* In3Ga3SSe5 [Cm]: rVV10 calculated band gap 0.2 eV